compound & symmetry & system & theory & mean transverse strain [%] \\
\hline
Nb$_8$Al$_2$C$_3$N$_3$ & P$\bar{3}$m1, trigonal & [0001] axis strained uniaxially by +2.25% & PBE & -0.570 \\
HfTaNb$_2$C$_4$ & P$\bar{6}$m2, hexagonal & [0001] axis strained uniaxially by -2.25% & PBE & 0.427 \\
Ga2PBi & R3m & -3% uniaxial strain along [0001] & PBE & 0.731 \\
TaNbC & P3m1 & +2% uniaxial strain along [1-100] & PBEsol & -0.524 \\
AlVC$_2$ & P3m1, trigonal & [0001] axis strained uniaxially by -1% & PBEsol & 0.213 \\
Ni3In2S2 & R-3m & -1.5% uniaxial strain along [0001] & PBE & 0.408 \\
ordered HgS$_{0.5}$Se$_{0.5}$ & P$\bar{4}$m2, tetragonal & [001] axis strained uniaxially by +0.5% & PBEsol & -0.215 \\
AlBAs$_2$ & R3m, rhombohedral & [1$\bar{1}$00] axis strained uniaxially by +3.6% & PBE & -0.622 \\